1. Ti2Nb2CN3 in Pmmm, +1% uniaxial strain along [010], other dimensions held: optB88-vdW density of states within about 0.2 eV of the Fermi level 0.409 states/eV per atom